Calculated properties

Q: What does GGA-PBEsol give for the (001) face of Ta6NbVP8 (space group Pmm2)?
A: The surface energy γ is 2.46 J/m^2.

Q: What does r²SCAN give for the (101) face of CuCdBeGaTe4 (space group I-4)?
A: The surface energy γ is 0.43 J/m^2.

Q: What does r²SCAN give for the (0001) face of LiAsTeO6 (space group P-31c) (remark: may be polar)?
A: The surface energy γ is 0.99 J/m^2.

Task: estimate the r²SCAN result for the (11-20) face of Mo5Ga (space group P-3m1).
Answer: surface energy γ 2.52 J/m^2

Q: What does r²SCAN+rVV10 give for the (0001) face of cesium monoxide (space group P-3m1)?
A: The surface energy γ is 0.10 J/m^2.

Q: What does GGA-PBEsol give for the (212) surface of Ti5TaAlSnO (space group Pmn21)?
A: The surface energy γ is 1.95 J/m^2.

Q: What does r²SCAN+rVV10 give for the (100) face of Sr4As2Te (space group I-42d) (remark: may be polar)?
A: The surface energy γ is 0.91 J/m^2.

Task: estimate the r²SCAN result for the (20-1) face of Hf2ZrNi2 (space group C2/m) (ISPIN = 1).
Answer: surface energy γ 1.95 J/m^2

Task: estimate the r²SCAN+rVV10 result for the (211) surface of Sr3B2N4 (space group Pm-3m) (remark: perhaps lowered by a distortion).
Answer: surface energy γ 1.18 J/m^2

Task: estimate the r²SCAN result for the (100) face of Al3O3(PO4) (space group P2_1/c).
Answer: surface energy γ 0.50 J/m^2

Q: What does r²SCAN give for the (110) face of BaPtGe (space group P2_13)?
A: The surface energy γ is 0.84 J/m^2.

Q: What does r²SCAN+D4 give for the (0001) face of GaSi4Te (space group R3m)?
A: The surface energy γ is 0.12 J/m^2.